Simulation summary

Task: estimate the r2SCAN+rVV10 result for Ba2SbCl (R-3m).
Answer: frequency of the softest optical mode at the Brillouin-zone center 75 cm^-1 and wavenumber of the highest vibrational mode at the Brillouin zone center with TO–LO splitting 157 cm^-1